First-principles data

Task: estimate the r²SCAN molecular dynamics result for one impact of a neutral 5 eV Ar atom on (0001) surface of graphite (impact at 45° to the surface normal on a slab at 0 K, incoming line at perpendicular distances of 2.00 and 1.01 Å from two uppermost C atoms) (remark: the total energy wasn't well conserved; one trajectory, not a mean).
Answer: greatest recoil energy of any of the slab's C atoms 0.32 eV